Computed values

compound; space group; functional; result
VFe2Al; P4/mmm; MGGAC; "D(E) averaged from about 0.2 eV below to about 0.2 eV above E_F 0.249 states/eV per atom; ⟨v_F⟩ 2.545 10⁵ m/s"
diplatinum silicide; Fm3̄m; LDA; "D(E) averaged from about 0.2 eV below to about 0.2 eV above E_F 0.578 states/eV per atom; ⟨v_F⟩ 5.034 10⁵ m/s"
L10 AuCu; P4/mmm; TPSS; D(E) averaged from about 0.2 eV below to about 0.2 eV above E_F 0.300 states/eV per atom
Sc₂NiGa; P4/mmm; r2SCAN; "D(E) averaged from about 0.2 eV below to about 0.2 eV above E_F 0.551 states/eV per atom; ⟨v_F⟩ 4.229 10⁵ m/s; Voigt-Reuss-Hill Poisson ratio ν_VRH 0.300; polycrystalline P-wave velocity 5.519 km/s; transverse elastic wave velocity in the polycrystal 2.952 km/s; elastic Debye temperature θ_D 380.3 K"